Relaxed structures from a DFT study of the reaction O-H* + Si3H8 → O-SiH2(SiH3)* + SiH4 (first ligand exchange) on hydroxylated α-Al2O3(0001), with 15.3 bridging OH per nm²

They can include metastable forms, forms that only their symmetry keeps from distorting, and reference structures, such as a clean host or a free molecule. Many lattices were held, and may come from another functional. Learned potentials proposed many of the starting structures, and made any amorphous part.

A slab (49 Al, 29 H, 84 O and 3 Si atoms), relaxed in r2SCAN+rVV10 with the first 35 atoms held:
165
Lattice="12.5758 0 0 -6.2879 10.891 0 0 0 25" pbc="T T F"
Al 0.001 0 6
Al 8.085 1.556 6
Al 3.594 3.112 6
Al -0.897 4.668 6
Al 7.187 6.224 6
Al 2.696 7.78 6
Al -1.796 9.335 6
O 11.002 0.59 6.137
O 1.299 1.069 6.137
O 3.871 1.453 6.137
O 6.511 2.146 6.137
O 9.383 2.625 6.137
O -0.621 3.009 6.137
O 2.019 3.702 6.137
O 4.892 4.181 6.137
O 7.464 4.565 6.137
O -2.472 5.258 6.137
O 0.401 5.737 6.137
O 2.972 6.121 6.137
O 5.612 6.814 6.137
O -4.091 7.293 6.137
O -1.519 7.677 6.137
O 1.121 8.369 6.137
O 3.994 8.848 6.137
O 6.565 9.233 6.137
O -3.37 9.925 6.137
O -0.498 10.404 6.137
O 2.074 10.788 6.137
Al 5.39 1.038 7.002
Al 0.899 2.594 7.002
Al 8.984 4.149 7.002
Al 4.492 5.705 7.002
Al 0.001 7.261 7.002
Al -4.49 8.817 7.002
Al 3.594 10.373 7.002
Al 2.696 0.519 7.279
Al 10.781 2.075 7.279
Al 6.287 3.633 7.279
Al 1.798 5.187 7.279
Al -2.694 6.742 7.278
Al 5.39 8.298 7.28
Al 0.899 9.853 7.278
O 4.276 0.066 8.278
O 6.786 0.559 8.279
O 9.596 0.931 8.277
O -0.214 1.621 8.278
O 2.299 2.114 8.279
O 5.106 2.487 8.279
O 7.868 3.179 8.276
O 10.382 3.67 8.272
O 0.619 4.042 8.276
O 3.377 4.736 8.279
O 5.888 5.228 8.275
O 8.702 5.6 8.274
O -1.112 6.288 8.277
O 1.398 6.784 8.276
O 4.207 7.158 8.277
O 6.972 7.846 8.277
O -3.093 8.337 8.273
O -0.283 8.711 8.277
O 2.477 9.404 8.282
O 4.989 9.894 8.276
O -4.774 10.266 8.276
Al 8.084 1.559 9.143
Al -0.893 4.663 9.145
Al -1.797 9.333 9.144
Al -6.286 10.888 9.149
Al 3.595 3.115 9.157
Al 7.187 6.222 9.151
Al 2.696 7.779 9.153
Al 5.388 1.04 9.604
Al 0.904 2.592 9.609
Al 8.982 4.154 9.603
Al 4.488 5.71 9.61
Al 0 7.256 9.605
Al -4.497 8.814 9.606
Al 3.587 10.376 9.608
O 9.203 2.518 10.449
O 7.465 4.799 10.446
O 8.349 0.13 10.467
O 11.185 0.479 10.462
O 1.115 0.961 10.464
O 3.877 1.664 10.47
O 6.69 2.043 10.468
O -0.619 3.229 10.455
O 2.213 3.579 10.47
O 4.702 4.077 10.46
O -2.282 5.139 10.458
O 0.219 5.626 10.458
O 2.969 6.349 10.463
O 5.798 6.711 10.459
O 8.301 7.187 10.461
O -1.524 7.892 10.455
O 1.301 8.26 10.462
O 3.799 8.749 10.466
O 6.561 9.458 10.458
O -3.188 9.806 10.462
O -0.694 10.298 10.467
Al 2.7 0.51 11.387
Al 10.786 2.071 11.38
Al 6.294 3.668 11.386
Al 1.808 5.177 11.387
Al -2.693 6.721 11.383
Al 5.386 8.3 11.387
Al 0.887 9.855 11.37
Al 12.557 0.02 11.716
Al 8.076 1.599 11.699
Al 3.603 3.115 11.732
Al -0.911 4.679 11.709
Al 7.172 6.26 11.723
Al 2.664 7.81 11.724
Al -1.836 9.312 11.707
O 6.878 0.509 12.609
O 9.593 1.099 12.565
O -0.422 1.541 12.62
O 2.482 1.98 12.612
H 0.326 2.164 12.646
O 5.147 2.779 12.64
O 7.681 3.118 12.593
O -2.038 3.55 12.599
H 8.428 3.741 12.63
O 0.627 4.206 12.557
O 3.175 4.645 12.623
O 6.029 5.144 12.564
H 3.935 5.255 12.647
O 8.711 5.753 12.551
O -1.315 6.198 12.617
O 1.544 6.669 12.602
H -0.554 6.805 12.635
O 4.204 7.341 12.567
O 6.761 7.777 12.623
O -2.952 8.191 12.599
H 7.507 8.402 12.65
O -0.278 8.892 12.551
O 2.243 9.349 12.617
O 5.136 9.787 12.599
H 3.001 9.962 12.645
O -4.768 10.432 12.565
O -2.243 10.811 12.645
H 4.882 0.398 12.687
H 5.577 1.933 12.808
H -1.643 3.268 13.429
H 6.277 4.789 13.422
H 1.911 6.389 13.446
H -2.575 7.917 13.439
H 5.518 9.509 13.437
H 7.253 0.23 13.451
H 9.753 1.38 13.467
H 2.871 1.722 13.454
H 0.768 4.476 13.466
H 8.882 5.967 13.468
H 4.388 7.568 13.479
H -0.085 9.061 13.473
H -4.603 10.704 13.469
H 4.872 5.363 14.913
H 4.554 1.364 15.087
H 1.658 3.052 15.098
H 6.759 2.359 15.249
H 1.422 5.426 15.343
Si 5.4 2.322 15.845
Si 2.086 4.217 15.912
Si 4.409 4.437 15.973
H 5.508 1.801 17.236
H 1.552 4.039 17.288
H 4.778 5.04 17.285

A slab (49 Al, 29 H, 84 O and 3 Si atoms), relaxed in r2SCAN+rVV10 with the first 35 atoms held:
165
Lattice="12.5758 0 0 -6.2879 10.891 0 0 0 25" pbc="T T F"
Al 0.001 0 6
Al 8.085 1.556 6
Al 3.594 3.112 6
Al -0.897 4.668 6
Al 7.187 6.224 6
Al 2.696 7.78 6
Al -1.796 9.335 6
O 11.002 0.59 6.137
O 1.299 1.069 6.137
O 3.871 1.453 6.137
O 6.511 2.146 6.137
O 9.383 2.625 6.137
O -0.621 3.009 6.137
O 2.019 3.702 6.137
O 4.892 4.181 6.137
O 7.464 4.565 6.137
O -2.472 5.258 6.137
O 0.401 5.737 6.137
O 2.972 6.121 6.137
O 5.612 6.814 6.137
O -4.091 7.293 6.137
O -1.519 7.677 6.137
O 1.121 8.369 6.137
O 3.994 8.848 6.137
O 6.565 9.233 6.137
O -3.37 9.925 6.137
O -0.498 10.404 6.137
O 2.074 10.788 6.137
Al 5.39 1.038 7.002
Al 0.899 2.594 7.002
Al 8.984 4.149 7.002
Al 4.492 5.705 7.002
Al 0.001 7.261 7.002
Al -4.49 8.817 7.002
Al 3.594 10.373 7.002
Al 2.694 0.518 7.281
Al 10.781 2.073 7.278
Al 6.29 3.632 7.278
Al 1.797 5.187 7.277
Al -2.695 6.742 7.277
Al 5.391 8.3 7.281
Al 0.899 9.854 7.277
O 4.277 0.067 8.278
O 6.787 0.558 8.277
O 9.595 0.929 8.274
O -0.212 1.623 8.272
O 2.301 2.121 8.284
O 5.109 2.491 8.283
O 7.868 3.178 8.277
O 10.38 3.669 8.269
O 0.625 4.044 8.281
O 3.383 4.736 8.281
O 5.888 5.225 8.281
O 8.701 5.598 8.273
O -1.114 6.288 8.272
O 1.401 6.782 8.279
O 4.205 7.153 8.283
O 6.97 7.845 8.278
O -3.094 8.337 8.274
O -0.285 8.712 8.278
O 2.477 9.403 8.28
O 4.99 9.891 8.274
O -4.774 10.265 8.273
Al 0.002 0.002 9.149
Al 8.087 1.554 9.146
Al 3.6 3.116 9.147
Al -0.902 4.659 9.143
Al -1.805 9.336 9.149
Al 7.192 6.225 9.152
Al 2.694 7.783 9.155
Al 5.393 1.029 9.606
Al 0.909 2.59 9.619
Al 8.983 4.149 9.602
Al 4.497 5.711 9.606
Al -0.01 7.27 9.596
Al -4.496 8.817 9.611
Al 3.591 10.37 9.609
O 11.184 0.474 10.447
O 9.207 2.514 10.449
O -0.621 3.233 10.442
O 7.465 4.797 10.449
O 0.194 5.631 10.436
O 8.354 0.12 10.469
O 1.117 0.955 10.45
O 3.873 1.654 10.461
O 6.701 2.033 10.461
O 2.246 3.62 10.484
O 4.703 4.084 10.495
O -2.287 5.134 10.458
O 2.976 6.322 10.482
O 5.8 6.704 10.465
O 8.301 7.181 10.456
O -1.526 7.892 10.453
O 1.309 8.25 10.461
O 3.802 8.735 10.463
O 6.563 9.455 10.46
O -3.191 9.807 10.465
O -0.686 10.292 10.465
Al 1.74 5.208 11.307
Al 2.682 0.498 11.439
Al 10.789 2.069 11.381
Al 6.326 3.649 11.374
Al -2.696 6.718 11.387
Al 5.397 8.304 11.4
Al 0.893 9.847 11.381
Al 12.553 0.012 11.711
Al 8.091 1.586 11.709
Al 3.644 3.034 11.705
Al -0.918 4.67 11.722
Al 7.175 6.264 11.724
Al 2.689 7.808 11.736
Al -1.831 9.312 11.708
O 0.675 4.239 12.507
O 1.585 6.627 12.55
O 6.895 0.499 12.617
O 9.606 1.096 12.564
O -0.428 1.541 12.572
O 2.494 2.002 12.558
H 0.321 2.156 12.599
O 5.194 2.744 12.597
O 7.698 3.119 12.585
O -2.019 3.544 12.611
H 8.46 3.723 12.632
O 6.021 5.137 12.589
H 4.268 5.156 12.614
O 8.703 5.747 12.554
O -1.318 6.198 12.604
H -0.586 6.836 12.619
O 4.229 7.334 12.557
O 6.766 7.776 12.622
O -2.961 8.189 12.58
O -0.273 8.875 12.558
O 2.25 9.334 12.621
O 5.122 9.789 12.586
O -4.793 10.459 12.601
O -2.256 10.785 12.644
H 7.507 8.405 12.675
H 3.008 9.946 12.659
H 4.814 0.434 12.773
H 5.639 1.919 12.831
O 3.433 4.623 12.823
H 6.34 4.773 13.423
H 7.271 0.234 13.464
H 9.804 1.339 13.471
H 2.217 2.008 13.525
H -1.654 3.294 13.47
H 0.761 4.098 13.459
H 8.885 5.947 13.473
H 1.599 6.436 13.489
H 4.414 7.509 13.48
H -2.647 7.958 13.457
H -0.124 9.108 13.476
H 5.455 9.57 13.461
H -4.671 10.799 13.496
Si 3.396 4.591 14.559
H 4.273 1.46 14.929
H 2.006 4.943 14.942
H 4.204 5.808 14.878
H -0.194 3.267 14.995
Si 0.888 2.254 15.394
H -0.008 1.057 15.638
Si 4.453 2.777 15.567
H 5.913 3.106 15.586
H 1.124 2.739 16.802
H 3.982 2.759 16.974

A slab (49 Al, 29 H, 84 O and 3 Si atoms), relaxed in r2SCAN+rVV10 with the first 35 atoms held:
165
Lattice="12.5758 0 0 -6.2879 10.891 0 0 0 25" pbc="T T F"
Al 0.001 0 6
Al 8.085 1.556 6
Al 3.594 3.112 6
Al -0.897 4.668 6
Al 7.187 6.224 6
Al 2.696 7.78 6
Al -1.796 9.335 6
O 11.002 0.59 6.137
O 1.299 1.069 6.137
O 3.871 1.453 6.137
O 6.511 2.146 6.137
O 9.383 2.625 6.137
O -0.621 3.009 6.137
O 2.019 3.702 6.137
O 4.892 4.181 6.137
O 7.464 4.565 6.137
O -2.472 5.258 6.137
O 0.401 5.737 6.137
O 2.972 6.121 6.137
O 5.612 6.814 6.137
O -4.091 7.293 6.137
O -1.519 7.677 6.137
O 1.121 8.369 6.137
O 3.994 8.848 6.137
O 6.565 9.233 6.137
O -3.37 9.925 6.137
O -0.498 10.404 6.137
O 2.074 10.788 6.137
Al 5.39 1.038 7.002
Al 0.899 2.594 7.002
Al 8.984 4.149 7.002
Al 4.492 5.705 7.002
Al 0.001 7.261 7.002
Al -4.49 8.817 7.002
Al 3.594 10.373 7.002
Al 2.694 0.517 7.28
Al 10.782 2.074 7.278
Al 6.291 3.632 7.278
Al 1.797 5.187 7.277
Al -2.695 6.742 7.276
Al 5.391 8.3 7.282
Al 0.899 9.854 7.277
O 4.278 0.068 8.277
O 6.788 0.558 8.277
O 9.597 0.929 8.278
O -0.214 1.622 8.272
O 2.301 2.12 8.283
O 5.11 2.49 8.283
O 7.869 3.177 8.279
O 10.38 3.669 8.269
O 0.624 4.043 8.282
O 3.382 4.735 8.283
O 5.888 5.225 8.282
O 8.7 5.598 8.274
O -1.116 6.29 8.268
O 1.403 6.784 8.277
O 4.206 7.154 8.284
O 6.97 7.844 8.278
O -3.095 8.337 8.273
O -0.285 8.713 8.277
O 2.478 9.404 8.282
O 4.989 9.893 8.278
O -4.774 10.264 8.271
Al 0.005 0 9.149
Al 8.089 1.554 9.145
Al 3.6 3.113 9.146
Al -0.904 4.663 9.143
Al -1.806 9.335 9.149
Al 7.193 6.225 9.153
Al 2.695 7.785 9.157
Al 5.393 1.027 9.604
Al 0.903 2.585 9.615
Al 8.987 4.149 9.604
Al 4.498 5.71 9.607
Al -0.012 7.275 9.592
Al -4.496 8.815 9.612
Al 3.595 10.372 9.615
O 1.116 0.951 10.441
O -0.623 3.23 10.445
O 0.192 5.639 10.419
O 8.356 0.121 10.474
O 11.187 0.481 10.462
O 3.874 1.654 10.459
O 6.701 2.034 10.459
O 9.208 2.514 10.455
O 2.247 3.608 10.485
O 4.705 4.082 10.494
O 7.467 4.797 10.452
O -2.284 5.132 10.458
O 2.977 6.323 10.479
O 5.798 6.703 10.47
O 8.302 7.18 10.457
O -1.526 7.894 10.452
O 1.309 8.25 10.461
O 3.801 8.736 10.469
O 6.56 9.452 10.457
O -3.191 9.808 10.46
O -0.685 10.292 10.465
Al 1.736 5.205 11.286
Al 2.675 0.503 11.43
Al 10.785 2.07 11.399
Al 6.325 3.651 11.372
Al -2.689 6.713 11.388
Al 5.394 8.303 11.405
Al 0.892 9.845 11.38
Al 12.567 0.007 11.712
Al 8.084 1.587 11.704
Al 3.653 3.03 11.707
Al -0.888 4.666 11.721
Al 7.175 6.266 11.726
Al 2.683 7.799 11.742
Al -1.836 9.317 11.709
O -0.395 1.558 12.529
O 0.707 4.259 12.532
O 1.571 6.609 12.534
O 6.888 0.5 12.616
O 9.585 1.107 12.589
O 2.477 2.025 12.571
O 5.2 2.733 12.595
O 7.695 3.123 12.585
H 0.885 3.302 12.561
O -2.018 3.557 12.609
H 8.451 3.735 12.62
O 6.018 5.137 12.596
O 8.703 5.747 12.56
O -1.304 6.191 12.599
H -0.582 6.841 12.615
O 4.224 7.335 12.568
O 6.768 7.776 12.623
O -2.955 8.183 12.58
O -0.278 8.878 12.558
O 2.243 9.328 12.626
O 5.134 9.784 12.601
O -4.78 10.454 12.588
O -2.261 10.797 12.636
H 4.298 5.132 12.652
H 7.505 8.411 12.677
H 3.005 9.935 12.673
H 4.813 0.435 12.779
H 5.649 1.902 12.802
O 3.443 4.614 12.82
H 6.343 4.765 13.425
H 7.264 0.232 13.462
H 9.713 1.387 13.498
H -0.341 1.656 13.494
H 2.284 1.798 13.531
H -1.711 3.387 13.505
H 8.87 5.98 13.475
H 1.522 6.379 13.462
H 4.39 7.546 13.487
H -2.643 7.964 13.461
H -0.125 9.105 13.477
H 5.494 9.541 13.46
H -4.658 10.802 13.496
Si 3.263 4.508 14.536
H 1.826 4.348 14.811
H 3.67 5.871 14.986
H 4.601 1.575 15.068
H -0.292 2.065 15.143
H 6.091 3.473 15.368
Si 1.047 1.358 15.471
Si 4.699 2.969 15.543
H 0.426 0.067 15.973
H 1.311 2.054 16.781
H 4.379 3.032 16.993

A slab (49 Al, 29 H, 84 O and 3 Si atoms), relaxed in r2SCAN+rVV10 with the first 35 atoms held:
165
Lattice="12.5758 0 0 -6.2879 10.891 0 0 0 25" pbc="T T F"
Al 0.001 0 6
Al 8.085 1.556 6
Al 3.594 3.112 6
Al -0.897 4.668 6
Al 7.187 6.224 6
Al 2.696 7.78 6
Al -1.796 9.335 6
O 11.002 0.59 6.137
O 1.299 1.069 6.137
O 3.871 1.453 6.137
O 6.511 2.146 6.137
O 9.383 2.625 6.137
O -0.621 3.009 6.137
O 2.019 3.702 6.137
O 4.892 4.181 6.137
O 7.464 4.565 6.137
O -2.472 5.258 6.137
O 0.401 5.737 6.137
O 2.972 6.121 6.137
O 5.612 6.814 6.137
O -4.091 7.293 6.137
O -1.519 7.677 6.137
O 1.121 8.369 6.137
O 3.994 8.848 6.137
O 6.565 9.233 6.137
O -3.37 9.925 6.137
O -0.498 10.404 6.137
O 2.074 10.788 6.137
Al 5.39 1.038 7.002
Al 0.899 2.594 7.002
Al 8.984 4.149 7.002
Al 4.492 5.705 7.002
Al 0.001 7.261 7.002
Al -4.49 8.817 7.002
Al 3.594 10.373 7.002
Al 2.694 0.517 7.282
Al 10.782 2.074 7.278
Al 6.29 3.631 7.279
Al 1.797 5.187 7.276
Al -2.694 6.743 7.278
Al 5.392 8.299 7.282
Al 0.898 9.855 7.277
O 4.277 0.067 8.275
O 6.787 0.556 8.277
O 9.596 0.928 8.276
O -0.216 1.621 8.271
O 2.299 2.118 8.281
O 5.11 2.491 8.282
O 7.871 3.176 8.279
O 10.383 3.667 8.271
O 0.619 4.044 8.275
O 3.387 4.736 8.275
O 5.891 5.223 8.281
O 8.704 5.596 8.276
O -1.118 6.293 8.268
O 1.401 6.786 8.275
O 4.21 7.154 8.28
O 6.972 7.842 8.279
O -3.096 8.339 8.277
O -0.288 8.716 8.279
O 2.478 9.403 8.28
O 4.989 9.892 8.277
O -4.775 10.264 8.273
Al 0.004 0 9.145
Al 8.087 1.552 9.144
Al -0.903 4.665 9.143
Al 3.601 3.115 9.152
Al 7.197 6.223 9.153
Al 2.697 7.782 9.151
Al -1.812 9.342 9.157
Al 5.386 1.029 9.605
Al 0.912 2.583 9.607
Al 8.991 4.145 9.608
Al 4.501 5.699 9.602
Al -0.017 7.285 9.59
Al -4.489 8.819 9.621
Al 3.589 10.368 9.61
O 1.087 0.945 10.445
O 3.868 1.651 10.449
O 2.241 3.636 10.443
O 0.189 5.643 10.412
O 8.356 0.12 10.472
O 11.177 0.468 10.464
O 6.704 2.031 10.458
O 9.22 2.511 10.458
O -0.603 3.221 10.454
O 4.695 4.079 10.496
O 7.466 4.788 10.455
O -2.274 5.121 10.466
O 2.983 6.332 10.464
O 5.802 6.69 10.468
O 8.306 7.173 10.461
O -1.528 7.9 10.455
O 1.307 8.255 10.459
O 3.802 8.731 10.463
O 6.554 9.437 10.461
O -3.201 9.821 10.48
O -0.692 10.299 10.472
Al 1.743 5.227 11.25
Al 10.816 2.064 11.394
Al 6.304 3.638 11.366
Al -2.675 6.707 11.387
Al 5.391 8.274 11.392
Al 0.885 9.851 11.38
Al 2.637 0.565 11.483
Al 8.104 1.59 11.702
Al 3.591 2.988 11.721
Al -0.855 4.651 11.73
Al 7.182 6.245 11.724
Al 2.685 7.809 11.734
Al -1.852 9.341 11.714
Al 6.243 10.858 11.705
O 0.762 4.278 12.526
O 1.569 6.631 12.521
O 6.905 0.506 12.612
O 9.618 1.105 12.58
O -0.4 1.485 12.635
O 2.369 2.063 12.573
O 5.182 2.692 12.587
O 7.694 3.117 12.588
H 1.183 3.383 12.584
O -1.968 3.532 12.621
H 8.439 3.744 12.621
O 6.02 5.118 12.605
O 8.713 5.729 12.56
O -1.286 6.18 12.6
H -0.559 6.826 12.617
O 4.218 7.307 12.561
O 6.765 7.754 12.626
O -2.948 8.172 12.588
O -0.288 8.895 12.56
O 2.246 9.332 12.626
O 5.105 9.744 12.589
O -4.816 10.43 12.604
H 5.644 1.845 12.695
H 0.497 1.883 12.678
H 4.312 5.104 12.683
H 7.505 8.386 12.676
H 3.007 9.941 12.667
O -2.312 10.794 12.67
O 3.451 4.589 12.831
H 4.691 0.478 12.937
H 6.368 4.732 13.418
H 1.599 6.354 13.437
H 5.483 9.506 13.441
H 7.277 0.243 13.46
H 9.765 1.398 13.481
H -1.578 3.264 13.46
H 8.889 5.959 13.473
H 4.39 7.536 13.476
H -2.606 7.94 13.454
H -0.121 9.115 13.477
H -4.642 10.846 13.455
Si 3.257 4.322 14.509
H 1.849 4.013 14.805
H 4.613 1.414 15.042
H 1.049 1.468 15.083
H 3.545 5.672 15.082
H 11.637 0.054 15.247
H -1.173 2.464 15.295
H 6.17 3.282 15.265
Si 4.768 2.827 15.452
Si -0.301 1.323 15.669
H 4.484 2.902 16.918
H -0.194 1.315 17.151

A slab (49 Al, 29 H, 84 O and 3 Si atoms), relaxed in r2SCAN+rVV10 with the first 35 atoms held:
165
Lattice="12.5758 0 0 -6.2879 10.891 0 0 0 25" pbc="T T F"
Al 0.001 0 6
Al 8.085 1.556 6
Al 3.594 3.112 6
Al -0.897 4.668 6
Al 7.187 6.224 6
Al 2.696 7.78 6
Al -1.796 9.335 6
O 11.002 0.59 6.137
O 1.299 1.069 6.137
O 3.871 1.453 6.137
O 6.511 2.146 6.137
O 9.383 2.625 6.137
O -0.621 3.009 6.137
O 2.019 3.702 6.137
O 4.892 4.181 6.137
O 7.464 4.565 6.137
O -2.472 5.258 6.137
O 0.401 5.737 6.137
O 2.972 6.121 6.137
O 5.612 6.814 6.137
O -4.091 7.293 6.137
O -1.519 7.677 6.137
O 1.121 8.369 6.137
O 3.994 8.848 6.137
O 6.565 9.233 6.137
O -3.37 9.925 6.137
O -0.498 10.404 6.137
O 2.074 10.789 6.137
Al 5.391 1.038 7.002
Al 0.899 2.594 7.002
Al 8.984 4.149 7.002
Al 4.492 5.705 7.002
Al 0.001 7.261 7.002
Al -4.491 8.817 7.002
Al 3.594 10.373 7.002
Al 2.695 0.519 7.278
Al 10.78 2.075 7.278
Al 6.289 3.631 7.278
Al 1.797 5.187 7.278
Al -2.694 6.742 7.278
Al 5.39 8.298 7.278
Al 0.899 9.854 7.278
O 4.276 0.067 8.278
O 6.788 0.559 8.276
O 9.598 0.932 8.277
O -0.216 1.622 8.279
O 2.296 2.115 8.276
O 5.107 2.488 8.277
O 7.869 3.178 8.278
O 10.381 3.671 8.276
O 0.616 4.044 8.277
O 3.377 4.734 8.278
O 5.889 5.226 8.276
O 8.7 5.599 8.277
O -1.114 6.29 8.278
O 1.398 6.783 8.277
O 4.209 7.156 8.277
O 6.971 7.846 8.278
O -3.093 8.338 8.276
O -0.282 8.711 8.277
O 2.479 9.402 8.279
O 4.991 9.894 8.276
O -4.774 10.267 8.276
Al 8.086 1.555 9.149
Al 3.595 3.11 9.15
Al -0.896 4.667 9.149
Al 7.188 6.222 9.149
Al 2.697 7.778 9.149
Al -1.794 9.335 9.148
Al -6.286 10.889 9.149
Al 5.388 1.039 9.606
Al 0.897 2.594 9.607
Al 8.981 4.15 9.606
Al 4.489 5.705 9.606
Al -0.002 7.262 9.607
Al -4.493 8.817 9.606
Al 3.59 10.374 9.606
O 8.36 0.12 10.461
O 11.187 0.477 10.463
O 1.111 0.963 10.462
O 3.869 1.678 10.459
O 6.696 2.034 10.462
O 9.197 2.519 10.461
O -0.622 3.233 10.46
O 2.204 3.589 10.464
O 4.705 4.075 10.462
O 7.462 4.789 10.459
O -2.287 5.144 10.463
O 0.214 5.632 10.461
O 2.969 6.346 10.455
O 5.799 6.7 10.46
O 8.298 7.187 10.461
O -1.52 7.901 10.459
O 1.305 8.258 10.469
O 3.804 8.744 10.462
O 6.564 9.457 10.457
O -3.186 9.813 10.462
O -0.685 10.299 10.459
Al 2.696 0.518 11.382
Al 10.782 2.073 11.382
Al 6.289 3.629 11.383
Al 1.798 5.186 11.381
Al -2.694 6.74 11.381
Al 5.393 8.295 11.378
Al 0.897 9.852 11.385
Al 12.554 0.019 11.717
Al 8.064 1.577 11.715
Al 3.571 3.133 11.717
Al -0.919 4.687 11.717
Al 7.165 6.243 11.717
Al 2.677 7.799 11.716
Al -1.821 9.354 11.712
O 4.221 7.316 12.548
O 6.938 0.444 12.598
H 4.822 0.603 12.64
O 9.605 1.098 12.56
O -0.424 1.54 12.624
O 2.448 1.998 12.604
H 0.331 2.155 12.647
O 5.113 2.656 12.562
O 7.661 3.096 12.624
O -2.043 3.553 12.604
H 8.416 3.711 12.645
O 0.622 4.216 12.566
O 3.17 4.655 12.621
O 6.042 5.108 12.604
H 3.924 5.271 12.64
O 8.707 5.766 12.562
O -1.322 6.21 12.618
O 1.555 6.669 12.606
H -0.57 6.828 12.641
O 6.764 7.764 12.621
O -2.942 8.221 12.604
H 7.519 8.379 12.642
O -0.282 8.883 12.569
O 2.277 9.319 12.637
O 5.143 9.774 12.601
H 3.029 9.941 12.637
O -4.767 10.434 12.561
O -2.219 10.875 12.622
H 7.318 0.172 13.438
H 2.847 1.711 13.43
H -1.642 3.261 13.428
H 6.443 4.821 13.429
H 1.964 6.368 13.422
H -2.538 7.936 13.429
H 5.539 9.48 13.426
H 9.774 1.355 13.467
H 5.28 2.918 13.468
H 0.786 4.491 13.47
H 8.877 6.03 13.467
H 4.394 7.562 13.458
H -0.16 9.217 13.46
H -4.599 10.693 13.467
H 0.325 10.065 15.091
H 3.883 8.217 15.202
H 3.755 10.633 15.213
H 1.18 6.133 15.38
H -1.098 6.947 15.402
Si 3.332 9.397 15.913
Si 0.223 7.035 16.07
Si 1.01 9.243 16.126
H 3.929 9.398 17.274
H 0.608 9.837 17.431
H 0.091 6.551 17.468

A slab (49 Al, 29 H, 84 O and 3 Si atoms), relaxed in r2SCAN+rVV10 with the first 35 atoms held:
165
Lattice="12.5758 0 0 -6.2879 10.891 0 0 0 25" pbc="T T F"
Al 0.001 0 6
Al 8.085 1.556 6
Al 3.594 3.112 6
Al -0.897 4.668 6
Al 7.187 6.224 6
Al 2.696 7.78 6
Al -1.796 9.335 6
O 11.002 0.59 6.137
O 1.299 1.069 6.137
O 3.871 1.453 6.137
O 6.511 2.146 6.137
O 9.383 2.625 6.137
O -0.621 3.009 6.137
O 2.019 3.702 6.137
O 4.892 4.181 6.137
O 7.464 4.565 6.137
O -2.472 5.258 6.137
O 0.401 5.737 6.137
O 2.972 6.121 6.137
O 5.612 6.814 6.137
O -4.091 7.293 6.137
O -1.519 7.677 6.137
O 1.121 8.369 6.137
O 3.994 8.848 6.137
O 6.565 9.233 6.137
O -3.37 9.925 6.137
O -0.498 10.404 6.137
O 2.074 10.789 6.137
Al 5.391 1.038 7.002
Al 0.899 2.594 7.002
Al 8.984 4.149 7.002
Al 4.492 5.705 7.002
Al 0.001 7.261 7.002
Al -4.491 8.817 7.002
Al 3.594 10.373 7.002
Al 2.695 0.519 7.278
Al 10.78 2.075 7.279
Al 6.289 3.631 7.278
Al 1.798 5.187 7.278
Al -2.694 6.742 7.278
Al 5.39 8.298 7.279
Al 0.899 9.855 7.278
O 4.276 0.067 8.277
O 6.788 0.559 8.276
O 9.599 0.932 8.277
O -0.216 1.622 8.278
O 2.296 2.114 8.275
O 5.108 2.488 8.277
O 7.869 3.178 8.279
O 10.38 3.672 8.277
O 0.616 4.044 8.276
O 3.378 4.734 8.278
O 5.889 5.227 8.276
O 8.7 5.599 8.278
O -1.114 6.29 8.279
O 1.398 6.783 8.277
O 4.209 7.155 8.277
O 6.971 7.846 8.279
O -3.093 8.338 8.276
O -0.283 8.711 8.276
O 2.479 9.402 8.279
O 4.991 9.894 8.276
O -4.774 10.267 8.276
Al 3.595 3.11 9.149
Al -0.896 4.666 9.149
Al 2.697 7.778 9.149
Al -1.795 9.335 9.146
Al -6.286 10.889 9.149
Al 8.086 1.555 9.15
Al 7.187 6.222 9.15
Al 5.389 1.039 9.606
Al 0.896 2.594 9.606
Al 8.981 4.151 9.607
Al 4.489 5.705 9.606
Al -0.002 7.262 9.605
Al -4.494 8.817 9.606
Al 3.591 10.373 9.607
O 8.36 0.122 10.46
O 11.186 0.477 10.464
O 1.111 0.964 10.461
O 3.869 1.677 10.459
O 6.696 2.033 10.465
O 9.196 2.52 10.463
O -0.624 3.233 10.456
O 2.207 3.588 10.459
O 4.706 4.075 10.462
O 7.461 4.789 10.46
O -2.287 5.147 10.468
O 0.211 5.631 10.461
O 2.97 6.345 10.457
O 5.796 6.7 10.464
O 8.297 7.186 10.46
O -1.519 7.9 10.461
O 1.303 8.257 10.466
O 3.805 8.742 10.461
O 6.563 9.457 10.459
O -3.185 9.815 10.458
O -0.684 10.3 10.459
Al 2.696 0.518 11.381
Al 10.781 2.074 11.381
Al 6.29 3.629 11.384
Al 1.798 5.183 11.377
Al -2.696 6.741 11.385
Al 5.39 8.296 11.382
Al 0.9 9.853 11.383
Al 12.553 0.02 11.716
Al 8.064 1.576 11.718
Al 3.573 3.132 11.716
Al -0.918 4.687 11.717
Al 7.164 6.243 11.718
Al 2.671 7.797 11.716
Al -1.82 9.355 11.708
O 0.628 4.203 12.545
O 6.945 0.44 12.611
H 4.819 0.604 12.641
O 9.606 1.101 12.563
O -0.422 1.542 12.622
O 2.45 1.998 12.604
H 0.333 2.157 12.638
O 5.114 2.654 12.562
O 7.661 3.097 12.624
O -2.038 3.554 12.608
H 8.415 3.713 12.646
O 3.169 4.654 12.621
O 6.042 5.108 12.606
H 3.922 5.271 12.645
O 8.707 5.768 12.562
O -1.316 6.21 12.635
O 1.541 6.662 12.596
H -0.56 6.826 12.642
O 4.212 7.322 12.563
O 6.763 7.765 12.622
O -2.952 8.223 12.586
H 7.519 8.379 12.638
O -0.281 8.891 12.573
O 2.273 9.318 12.62
O 5.145 9.775 12.607
H 3.03 9.931 12.643
O -4.768 10.436 12.561
O -2.219 10.874 12.621
H 7.362 0.152 13.429
H 2.85 1.71 13.429
H -1.629 3.258 13.427
H 6.441 4.823 13.433
H 1.931 6.373 13.426
H -2.579 7.962 13.433
H 5.559 9.482 13.423
H 9.773 1.363 13.469
H 5.283 2.913 13.468
H 0.807 4.431 13.458
H 8.873 6.018 13.473
H 4.367 7.588 13.47
H -0.175 9.253 13.454
H -4.601 10.7 13.466
H -1.653 8.539 15.024
H -0.312 4.763 15.096
H -2.693 5.172 15.257
H 2.143 7.332 15.302
H 1.535 9.663 15.55
Si -1.37 5.458 15.864
Si -0.955 7.751 16.074
Si 1.327 8.293 16.083
H -1.364 4.88 17.236
H -1.522 8.204 17.374
H 1.805 8.257 17.489
